Calculations on the Ta-W-Mo compound Ta2WMo2 (C2/m) with r²SCAN yield a D(E) averaged from about 0.2 eV below to about 0.2 eV above EF of 0.482 states/eV per atom.
With GGA-PBEsol, we obtain for the Zr-Ti-Sn compound ZrTiSn2 (Pmn2_1) a D(E) averaged from about 0.2 eV below to about 0.2 eV above EF of 0.388 states/eV per atom.
Calculations on a (010)-cut slab of Pd-Sn compound PdSn (about 8 Å thick, with Pt for the outermost Pd) with GGA-PBE yield a D(E) averaged from about 0.2 eV below to about 0.2 eV above EF of 0.506 states/eV per atom.
With DFT-LDA, we obtain for the (001) surface of Co2NiSi6 (Immm) (22.5 Å film) a D(E) averaged from about 0.2 eV below to about 0.2 eV above EF of 0.309 states/eV per atom.